Computed values

Compound; Symmetry; Method; Result
ordered Na₀.₅Li₁.₅PaSe₃; C2/m, #12; r2SCAN meta-GGA; "density of states effective mass for electrons 4.5 m0; effective density of states in the conduction band at room temperature 2.4e+20 cm^-3; spacing of the two lowest conduction bands in the spin channel of the CBM 0.01 eV; density of states effective mass of holes 22 m0; NV (300 K) 2.5e+21 cm^-3; E(VB) − E(VB−1) in the spin channel of the valence-band maximum 0.05 eV"
PuSc₂Rb₃S₆; C2/m, #12; r2SCAN+rVV10; "density of states effective mass for electrons 8.1 m0; effective density of states in the conduction band at room temperature 5.8e+20 cm^-3; spacing of the two lowest conduction bands in the spin channel of the CBM 0.01 eV; E_CBM(opposite spin) − E_CBM 0.19 eV; hole mass 43 m0; density of states effective mass of holes 13 m0"
ordered Cs₀.₅K₀.₅BF₄; R-3m, #166; r2SCAN meta-GGA; "density of states effective mass for electrons 0.57 m0; effective density of states in the conduction band at room temperature 1.1e+19 cm^-3; energy distance from the lowest conduction band to the next 1.73 eV; hole mass 35 m0; density of states effective mass of holes 33 m0; NV (300 K) 4.7e+21 cm^-3"
YS₃H₃; P6₃/m, #176; r2SCAN meta-GGA; "density of states effective mass for electrons 0.57 m0; effective density of states in the conduction band at room temperature 1.1e+19 cm^-3; energy distance from the lowest conduction band to the next 0.52 eV; hole mass 0.84 m0; density of states effective mass of holes 0.88 m0; NV (300 K) 2.1e+19 cm^-3"
Na2MgNpS4; P2/m; r2SCAN meta-GGA; "density of states effective mass for electrons 7.9 m0; effective density of states in the conduction band at room temperature 5.6e+20 cm^-3; spacing of the two lowest conduction bands in the spin channel of the CBM 0.00 eV; hole mass 3.0 m0; density of states effective mass of holes 3.3 m0; NV (300 K) 1.5e+20 cm^-3"
C₁₆H₂₈N₂O₁₆S₂; P-1, #2; r2SCAN+rVV10; "density of states effective mass for electrons 7.9 m0; effective density of states in the conduction band at room temperature 5.6e+20 cm^-3; energy distance from the lowest conduction band to the next 0.40 eV; hole mass 20 m0; density of states effective mass of holes 10 m0; NV (300 K) 8.4e+20 cm^-3"
Y₂CaPo₄; P2/m, #10; r2SCAN+rVV10; "density of states effective mass for electrons 0.57 m0; effective density of states in the conduction band at room temperature 1.1e+19 cm^-3; energy distance from the lowest conduction band to the next 0.07 eV; hole mass 0.39 m0; density of states effective mass of holes 0.48 m0; NV (300 K) 8.4e+18 cm^-3"
CeLi₂Rb₂Se₄; C2/m, #12; r2SCAN+rVV10; "density of states effective mass for electrons 29 m0; effective density of states in the conduction band at room temperature 4e+21 cm^-3; energy distance from the lowest conduction band to the next 0.00 eV; hole mass 2.5 m0; density of states effective mass of holes 4.7 m0; NV (300 K) 2.6e+20 cm^-3"
Na2La2Ti3O10; I4/mmm; r2SCAN meta-GGA; "density of states effective mass for electrons 1.2 m0; effective density of states in the conduction band at room temperature 3.3e+19 cm^-3; energy distance from the lowest conduction band to the next 0.41 eV; hole mass 3.2 m0; density of states effective mass of holes 7.0 m0; NV (300 K) 4.7e+20 cm^-3"
TeSO₄; C2/c, #15; r2SCAN+rVV10; "density of states effective mass for electrons 5.5 m0; effective density of states in the conduction band at room temperature 3.2e+20 cm^-3; energy distance from the lowest conduction band to the next 0.28 eV; hole mass 2.6 m0; density of states effective mass of holes 3.1 m0; NV (300 K) 1.4e+20 cm^-3"
beta-Mn₂GeO₄; -; r2SCAN+U; "density of states effective mass for electrons 0.22 m0; effective density of states in the conduction band at room temperature 2.7e+18 cm^-3; spacing of the two lowest conduction bands in the spin channel of the CBM 2.01 eV; E_CBM(opposite spin) − E_CBM 0.11 eV; hole mass 2.3 m0; density of states effective mass of holes 4.4 m0"
C₉H₁₃NO₃; P2₁, #4; r2SCAN+rVV10; "density of states effective mass for electrons 7.9 m0; effective density of states in the conduction band at room temperature 5.6e+20 cm^-3; energy distance from the lowest conduction band to the next 0.00 eV; hole mass 19 m0; density of states effective mass of holes 15 m0; NV (300 K) 1.4e+21 cm^-3"